Computed values

Crystal	Space group	Case	Functional	Result	experiment
A15 Ta₃Sn	-	substitutional Cd impurity at the Sn site, x_Cd = 25%	DFT (r2SCAN)	lattice constant a 5.292 Å; mean distance from the doped site to its 12 nearest neighbours 2.979 Å; change in volume per atom -0.178 %	-
Ta2N	P-31m	Ga substituting for Ta, 16.7% Ga	DFT (r2SCAN)	lattice constant a 5.343 Å; lattice constant c 4.864 Å; mean distance from the doped site to its 3 nearest neighbours 2.411 Å; change in volume per atom 0.968 %	-
cadmium metastannate	R3̄c	-	hybrid DFT (HSE06)	lattice constant a 5.550 Å; lattice constant c 13.88 Å; density 7.512 g/cm³; mean distance to the nearest neighbour 2.087 Å; mean distance from Cd to its 3 nearest neighbours 2.184 Å	CdSnO3 (perovskite type, Pnma): density = 7.615 g/cm³ (X-ray cell volume)
YHfGe	P4/nmm	-	DFT (r2SCAN)	lattice constant a 4.175 Å; lattice constant c 7.852 Å	-
SrBi2ZrO6	R3	-	hybrid DFT (HSE06)	lattice constant a 6.046 Å; lattice constant c 15.39 Å	-
Ti5Se4	I4/m	-	DFT (r2SCAN)	lattice constant a 9.680 Å; lattice constant c 3.496 Å; density 5.630 g/cm³; mean distance to the nearest neighbour 2.599 Å; shortest distance between two atoms 2.589 Å	-
LaYGaAl	F-43m	Zn substituting for Al, 1 in 16	DFT (r2SCAN)	lattice constant a 7.384 Å; mean distance from the doped site to its 8 nearest neighbours 3.175 Å; change in volume per atom -0.126 %	-
SrMgPd₂Ga	I4̄m2	substitutional Zn impurity at the Ga site, 1 out of 5	DFT (r2SCAN)	lattice constant a 4.250 Å; lattice constant c 11.55 Å; mean distance from the doped site to its 4 nearest neighbours 2.655 Å; change in volume per atom -0.095 %	-